Compound & System & Functional & Remark & Equilibrium defect charge state across the full band gap of Si0.75Ge0.25 [e] \\
\hline
Si vacancy holding 2 added H near the interface of SiO2 on Si0.75Ge0.25(001) with the in-plane lattice of Si & 0.9 Å into the Si0.75Ge0.25 from interface 1 & r²SCAN & one site in one model; shallow levels aren't counted; includes a wider rearrangement of the stack & 0.00 \\